DFT results

one N atom replacing one O atom in amorphous In-Ga-Zn oxide (In:Ga:Zn atomic ratio 2:1:1), at an O position whose bonds measured 1.91 and 1.95 Å to Zn and 2.18 and 2.28 Å to In before the defect was created by HSE06 (relaxed in HSE06) (remark: a learned potential made the glass; not checked against measurements, and a related check on crystals missed; one site in one model) → correlation energy U including structural relaxation 0.23 eV
tetragonal CuAl$_{2}$ in I4/mcm, free-standing 0.57 nm thick (110) film, 5 atomic planes, both surfaces truncated at the Al plane 1.35 Å above the next Al plane, ordered array of 4.9 H adatoms per nm² on the upper surface by r2SCAN meta-GGA → DOS at E$_{F}$ per conductor atom 0.468 states/(eV atom)